Simulation summary

## ordered Zn$_{0.25}$Cd$_{0.75}$S (P$\bar{4}$3m, No. 215)
AM05 results
atomic volume: 23.7 Å³ per atom

## CoMg$_{2}$Zn$_{3}$ (R$\bar{3}$m, No. 166)
r2SCAN-L results
atomic volume: 14.9 Å³ per atom

## Pt$_{2}$Zr (Immm, No. 71)
PET-MAD-S 1.6 (machine-learned potential) results
remark: without LO-TO splitting
highest optical phonon frequency at Γ: 173 1/cm

## CdZn3S3Se (R3m), +1.5% shear strain between [0001] and [11-20]
DFT-HSE06 results
calculated band gap: 2.32 eV

## CuFr$_{5}$O$_{2}$Te (P4/mmm, No. 123), (110)-plane biaxial strain: -3%
DFT-PBEsol results
calculated E$_{g}$ (direct): 0.369 eV

## Al$_{7}$Ru (Cmmm, No. 65)
DFT-HSE06 results
mean density of states in a window of roughly ±0.2 eV centred on E$_{F}$: 0.340 states/eV per atom

## CdKLiO$_{2}$ (C2/m, No. 12)
MACE-MPA-0+D3(BJ) (machine-learned potential) results
VRH shear modulus G: 17.89 GPa
E$_{Hill}$: 47.87 GPa
Poisson's ratio ν$_{H}$ in the Hill approximation: 0.338
longitudinal wave velocity of the polycrystalline aggregate: 4.222 km/s
transverse wave speed c$_{T}$ in a polycrystalline solid: 2.088 km/s
Debye temperature from elastic constants: 280.4 K

## Al$_{3}$Zn$_{2}$ (R$\bar{3}$m, No. 166)
DFT-r2SCAN results
phonon contribution to the basal-plane electrical resistivity at 300 K: 4.948 μΩ-cm
phonon-limited resistivity along the c axis at 300 K: 4.611 μΩ-cm
electron-phonon coupling constant λ: 0.489
electron mean free path at 300 K: 14.93 nm

## Hf$_{2}$Ni$_{4}$Sb$_{4}$Zr (I$\bar{4}$2m, No. 121)
PET-OMat-S (machine-learned potential) results
C$_{44}$: 50.40 GPa
Poisson's ratio ν$_{H}$ in the Hill approximation: 0.272
longitudinal wave velocity of the polycrystalline aggregate: 4.545 km/s
transverse wave speed c$_{T}$ in a polycrystalline solid: 2.545 km/s
Debye temperature from elastic constants: 309.7 K

## Ca$_{2}$HfP$_{3}$SbZr (Pm, No. 6), (001)-plane biaxial strain: +0.5%
DFT-r2SCAN results
lattice parameter a: 6.864 Å
lattice parameter b: 3.936 Å
cell length c: 7.162 Å
crystallographic density D$_{x}$: 5.110 g/cm^3
avg. NN distance r$_{NN}$: 2.738 Å
shortest Hf–neighbor distance in the first coordination shell: 2.623 Å

## Li$_{3}$Na$_{3}$Po$_{2}$Te (Imm2, No. 44), under uniaxial strain of +0.75% in the [001] direction
DFT-r2SCAN results
lowest q = 0 optical phonon frequency ν$_{opt}$ (minus sign if imaginary): 43.64 1/cm
average high-frequency dielectric constant: 4.605
isotropically averaged refractive index n(λ → ∞): 2.146

## Ir$_{2}$MoTa (Cmmm, No. 65)
DFT (LDA) results
atomic volume: 14.8 Å³ per atom

## 3R-WS2 (R3m), +0.5% uniaxial strain along [11-20]
r2SCAN+rVV10 results
E(ε) − E(0): 0.319 meV per atom
longitudinal stress in uniaxial tension (+) or compression (−): 1.180 GPa

## SnGe3C2 (P3m1)
DFT-HSE06 results
heat of formation: 0.68 eV/atom

## Zn2HfSnO6 (R3)
DFT-PBEsol results
B$_{0}$: 166 GPa

## GePdZr (P$\bar{6}$m2, No. 187)
DFT (LDA) results
calculated band gap: 0.00 eV